B2GP-PLYP-D3(BJ)//ωB97X-D3(BJ) run on gas-phase dissociative electron attachment e⁻ + Mo(NtBu)H → MoH + NtBu⁻ (remark: not checked against measurements) finished: thermodynamic threshold energy at 0 K = 4.08 eV
HSE06 hybrid DFT run on alpha-SnO (space group P4/nmm), interstitial Ru finished: minimum Ru–O interatomic distance in charge state +2 = 2.17 Å, minimum Ru–O interatomic distance in charge state +1 = 2.17 Å, minimum Ru–O interatomic distance in charge state 0 = 2.27 Å
RPBE//rev-vdW-DF2 run on the reaction Ti(N(CH3)2)2* → Ti(CH3NCH2)(N(CH3)2)* + H* on Si-terminated TiSi(210) (axes b < c < a) (remark: the barrier may be too low, as DFT didn't follow the whole path) finished: Ea from the adsorbed reactant = 0.76 eV
LAK on r²SCAN geometries run on amorphous In-Zn oxide (In:Zn = 1:2), Zn atom (bonded to 4 O; 2.41 Å from the defect) at an O vacancy (charge +2; the missing O was bonded to 1 In and 3 Zn; nearest metals In at 2.3 Å, Zn at 2.4 Å, Zn at 2.5 Å, Zn at 2.7 Å and Zn at 3.3 Å) (remark: such values missed their lab check; a learned potential made the glass) finished: ⁶⁷Zn quadrupole coupling C_Q (eQV_zz/h) = 16.5 MHz
optB88-vdW//rev-vdW-DF2 run on the reaction Cu(hfac)* → Cu(CF3C(O)CC(CF3)O)* + H* on Cu(111), hfac: hexafluoroacetylacetonate (remark: the same calculation in rev-vdW-DF2 missed its lab check) finished: Ea from the adsorbed reactant = 2.56 eV
PBE0-D3(BJ)//ωB97X-D3(BJ) run on F⁻ + ReOF4⁺ ion-pair channel of gas-phase ReOF5 under electron impact (remark: not checked against measurements) finished: thermodynamic threshold energy at 0 K = 9.92 eV
r²SCAN + spin-orbit coupling + Boltzmann transport with a constant relaxation time run on CaIrIn4 (space group #51), relaxed using the r2SCAN functional, b the shortest axis and a the longest (remark: the same calculation in r2SCAN missed its lab check on Hall coefficients for a constant mean free path) finished: ordinary RH (B ∥ a, B → 0, 295 K) = 10.2 ×10⁻¹⁰ m³/C, ordinary low-field Hall coefficient RH for B ∥ b at 295 K (negative for electrons) = 14.4 ×10⁻¹⁰ m³/C, initial slope dρ_H/dB of the ordinary Hall resistivity at 295 K for B ∥ c (negative if electron-like) = 8.91 ×10⁻¹⁰ m³/C, ordinary Hall coefficient R0 in the weak-field limit at 295 K, averaged over directions (negative for electron-like carriers) = 11.2 ×10⁻¹⁰ m³/C
ωB97M-V/SMD//B3LYP-D4 run on aqueous reaction H3PO4 + H6O5Si3 (SMILES O[Si]1(O)O[SiH2]O[SiH2]O1) → Si(OH)2(OP(O)(OH)2)(OSiH2OSiH2OH), 1 M in pure H2O, no dissociation, no explicit solvent waters (remark: checked against only a few measurements) finished: ΔrG(25 °C) = 13.6 kJ/mol, electronic reaction energy = -41.7 kJ/mol
rev-vdW-DF2//r²SCAN+rVV10 run on bare Ru(0001) surface, reaction [CH3O3S]* + HfCl4 → Cl* + [CH3O3S]HfCl3* at a full inhibitor layer of methanesulfonic acid (bound by MeSO3H → CH3SO3* + ½ H2; 5.7 per nm²), less one molecule per cell,, 1.57 nm² supercell (remark: not checked against measurements) finished: reaction energy with the products still adsorbed, referenced to the separated reactants = -1.90 eV
transition-state theory on optB88-vdW//r²SCAN+rVV10 run on bare Pt(111), reaction [C4H9S]* + HfCl4 → Cl* + [C4H9S]HfCl3 at a full inhibitor layer of butanethiol (bound by BuSH → C4H9S* + ½ H2; 5.4 per nm²), 1.67 nm² cell, gas at 10 Pa (remark: not checked against measurements; from a constrained structure, not a true saddle; the products lie above the transition state; the separated products may be too high; with estimated vibrations) finished: log10 of the net rate per site in s⁻¹ at 150 °C, for this reaction in the absence of competing ones = -20.3, log10 of the net rate per site in s⁻¹ at 250 °C, for this reaction in the absence of competing ones = -16.4, log10 of the net rate per site in s⁻¹ at 350 °C, for this reaction in the absence of competing ones = -13.8
CCSD(T)//PBE0-D3(BJ) run on gas-phase reaction Ga(acac) → Ga + acac, acac: acetylacetonato (remark: not checked against measurements) finished: bond-breaking enthalpy at 298 K = 414.1 kJ/mol
ωB97X-D3(BJ) run on gas-phase oxidative addition Ir(MeCp) + CH3OH → IrH(CH3O)(MeCp) finished: entropy of reaction at 298 K and 1 bar = -178.9 J/(mol K), ΔZPE_rxn = 1.9 kJ/mol
r²SCAN+rVV10 run on tetragonal (P42/nmc) Hf0.5Zr0.5O2 with La on 6.25% of the cation sites and Ta on 6.25% of the cation sites, stress-free, one quasi-random Hf14Zr14La2Ta2O64 cell finished: effective coordination number of Ta = 4.9, average length of bonds to Ta = 1.958 Å, effective coordination number of O = 3.2, average length of bonds to O = 2.141 Å
HSE06 hybrid DFT run on CsRh2As2 (space group #139), structure optimized with r2SCAN finished: ρλ along the a axis at constant λ = 20.5 ×10⁻¹⁶ Ω m², ρλ along the c axis at constant λ = 148 ×10⁻¹⁶ Ω m², resistivity × mean free path (constant MFP, based on direction-averaged conductivity) = 28.7 ×10⁻¹⁶ Ω m²
scalar-relativistic CCSD(T) run on an isolated pair of neutral Mn and La atoms, lowest electronic state found, head-on collision, by centre-of-mass energy (remark: not checked against measurements) finished: classical turning point at 10 eV = 1.523 Å, classical turning point at 30 eV = 1.315 Å, classical turning point at 100 eV = 1.069 Å, classical turning point at 300 eV = 0.853 Å, classical turning point at 1000 eV = 0.620 Å, classical turning point at 3000 eV = 0.4459 Å
r2SCAN meta-GGA run on Ir (space group Fm-3m), free-standing 1.77 nm thick (110) film, 13 atomic layers, 300 K, current along [1-10], by projection on atomic spheres finished: ballistic conductance projected onto layer 7 from the top, normalized to the total = 7.4 %
r²SCAN+rVV10 run on clean Si(001)-(2×1) surface, reaction As (second layer) + Si (top layer) → As (top layer) + Si (second layer) (direct exchange between the top two layers; the two bonded atoms swap places directly, with no adatom or vacancy to help), 2.36 nm² surface cell (remark: a bare dimer is flat rather than buckled in some state) finished: ZPE correction to Ea = -0.03 eV, ΔZPE of reaction = 0.02 eV
r2SCAN meta-GGA run on the (20-25)[1-210] symmetric tilt grain boundary in hcp Re (remark: not checked against measurements) finished: ideal work of cleavage of the bulk crystal on the GB planes = 7.04 J/m²
rev-vdW-DF2//r²SCAN+rVV10 run on H-Si(100) surface (2×1, 1 H on each dimer atom), etch step (*Si)2(*SiH)Si(OH) + H2O(g) → (*Si)(*SiH)Si(OH)2 + *SiH (H2O breaking the Si-Si back bond), 1.18 nm² surface cell (remark: not checked against measurements) finished: E_ads of the reactant (negative if bound) = -0.47 eV, relative energy of the product (separated reactants = 0) = -0.28 eV, E(product) − E(separated reactants) at the best site found = -0.32 eV
RPBE//rev-vdW-DF2 run on reaction Rh(Cp)* → Rh* + (Cp)* on Rh(211) (remark: this method puts whole depositions too far uphill) finished: ΔE of reaction with adsorbates at infinite separation = 0.16 eV
HSE06 on r²SCAN+rVV10 geometries run on rock salt Al0.67Sc0.33N with Ca on 18.8% of the cation sites and compensating vacancies on 6.25% of the N sites, stress-free, one quasi-random Al23Sc16Ca9N45 cell (remark: not checked against measurements) finished: valence band top measured from that of the wurtzite phase, using anion alignment = 0.53 eV, ΔEc relative to wurtzite (anion-aligned) = 0.08 eV
r²SCAN ΔSCF on r²SCAN+rVV10 geometries run on amorphous Si3N4 surface with 4.3 NH2 and 4.3 NH groups per nm², C atom (bonded to 3 H and N; one of 6 alike) of intact adsorbed ZrCp(NMe2)3, at a coverage of 0.86/nm² (remark: its lab check passed, but had no case like this; one small patch, and a learned potential made the glass; the surface is metastable, as it has a lower form; partly dissociated, with a bond stretched by over 18%; a bond of the surface opens) finished: C 1s core ionization energy (relative to the vacuum level of the surface with no adsorbate, calibrated using one experimental peak) = 290.24 eV
r2SCAN meta-GGA run on substitutional N on the O site in amorphous In-Zn-O (In:Zn = 2:1), on a threefold O site with In neighbors at 2.04, 2.05 and 2.11 Å in the pristine host, Fermi energy at the conduction band edge, with respect to ½N2 and ½O2 (remark: a learned potential made the glass; not checked against measurements, and a related check on crystals missed; one site in one model; includes a lasting rearrangement of the glass) finished: energy required to form the defect in charge state +1 = 5.07 eV
PBEsol on r²SCAN+rVV10 geometries run on free-standing (001) slab of polar orthorhombic (Pca21) HfO2 with 6 cation layers, polar c axis, 1 O replaced by 2 Cl apiece on each surface per 26 Å² cell, faces labeled by the as-cut polarization (remark: not checked against measurements; the film left that phase as it relaxed, and what it became depends on the search) finished: surface excess energy per unit area, averaged over the top and bottom surfaces and referenced to the crystal and free HCl and H2O at 0 K = 1.079 J/m², relative energy ΔE with the bulk m-phase (P21/c) and isolated HCl and H2O at 0 K as reference states = 354.1 meV per cation, vacuum level offset ΔE_vac (positive polar face minus negative polar face) = -0.09 eV
r2SCAN meta-GGA run on near-interfacial V_O defect with one Cl atom added, a-SiO2 on a-InGaZnO4, model #2, 0.5 Å into the a-InGaZnO4 from interface 1 (remark: one site in one model; includes a wider rearrangement of the stack; a lower structure may be missing; not checked against measurements) finished: energy change on passivation, atoms exchanged with Cl2 molecules, Fermi level at midgap of amorphous InGaZnO4 (negative if exothermic) = -1.85 eV, reaction energy for passivating the defect with HCl and liberating 1/2 H2, Fermi level at the middle of the amorphous InGaZnO4 band gap (exothermic negative) = -0.88 eV
ωB97M-V//ωB97X-D3(BJ) run on gas-phase dissociative electron attachment e⁻ + Ir(allyl)(CO)3 → Ir(allyl)(CO)2⁻ + CO (remark: not checked against measurements) finished: thermodynamic threshold energy at 0 K = 0.20 eV
HSE06-D3(BJ) on r²SCAN+rVV10 geometries run on single HF molecule on freestanding monolayer h-BN with a pore formed by removing one N atom and its three neighbors and replacing the 6 edge atoms with O, in the physisorbed state finished: calculated Γ-point band gap (68-atom sheet supercell) = 5.91 eV
LC-ωPBE-D3(BJ)/SMD//B3LYP-D4 run on aqueous cleavage of the Si-C bond of Si(OH)3-CH2NH2 (a cluster model of a low-k film, as made or after a plasma) by acid hydrolysis with H3O⁺, associative pathway, 3 additional explicit waters, etchant concentration 1 mol/L (remark: this method missed its lab check) finished: largest free energy barrier at 25 °C measured from the reactants or any preceding minimum = 167.0 kJ/mol, log₁₀(k_TST/s⁻¹) per bond (25 °C, [etchant] = 1 M) = -16.5
ωB97M-V/SMD//B3LYP-D4 run on the aqueous oxidation of the Si-H bond of Si(GeH3)(SiH3)(OH)-H (a cluster model of SiGe) by H2O2, 3 further explicit waters, etchant at 1 mol/L, a second alternative to the lowest path found, one-step oxidation (remark: this method missed its lab check; probably too high, as this functional overestimates saddles with a long O-O bond) finished: largest free energy barrier at 25 °C measured from the reactants or any preceding minimum = 162.7 kJ/mol
r²SCAN-D4/SMD//B3LYP-D4 run on the aqueous cleavage of the Si-Si bond of SiH-Si under the dimer of a nine-atom cage cut from Si(100) and capped with H (a cluster model of silicon) by HF, 3 further explicit waters, etchant at 1 mol/L, direct path with no adduct (remark: this method missed its lab check) finished: Gibbs free energy of association of the separated reactants into the reactant complex at 25 °C = 27.4 kJ/mol, Gibbs energy with respect to the infinitely separated reactants of the intermediate with the bond cleaved and a new group attached to the centre at 25 °C = 106.6 kJ/mol, ΔG(separated reactants → TS2) at 25 °C with 2 H transfers in TS2 = 106.3 kJ/mol, product-complex free energy at 25 °C, referenced to the free reactants = -22.5 kJ/mol
r²SCAN ΔSCF on r²SCAN+rVV10 geometries run on bare TiN(100), surface Ti atom (bonded to 5 N, and to N of the adsorbate; 0.1 Å below the adsorbate-free surface's top heavy atom) beside intact adsorbed trisilylamine, coverage 0.86 per nm² (remark: its lab check passed, but had no case like this; at best metastable, as a reacted form is lower) finished: Ti 2p3/2 CLS relative to the substrate component = -0.09 eV, Ti 2p3/2 initial-state shift vs. the substrate line = -0.04 eV, core-hole screening contribution to the Ti 2p3/2 BE shift relative to the substrate signal = -0.05 eV
ωB97X-D3(BJ) run on first-order saddle point on the gas-phase potential energy surface for H2O + Si(CH3)(OSiH3)3 → CH4 + Si(OH)(OSiH3)3, singlet path; second reactant: a molecular model of a methyl; surface modeled: a low-k organosilicate finished: r_H–O (breaking bond) = 1.27 Å, breaking-bond H-O MBO = 0.36, r_Si–C (breaking bond) = 2.13 Å, breaking-bond Si-C MBO = 0.65, H···C separation in the nascent bond = 1.33 Å, Mayer bond order of the forming H-C bond = 0.46